Computed values

tetragonal CrRb2I4Br (I4mm, No. 107) / r²SCAN+U (remark: the magnetic order is undecided) / magnetic moment 0.38 μB per atom
orthorhombic CsNO3 (Pmmn, No. 59) / DFT-r2SCAN / magnetic moment 0.00 μB per atom
rhombohedral magnesium zinc tungsten oxide Mg2ZnWO6 (R3, No. 146) / DFT-HSE06 / magnetic moment 0.00 μB per atom
orthorhombic Mg7Ag13 intermetallic (Imm2, No. 44) / DFT-r2SCAN / magnetic moment 0.00 μB per atom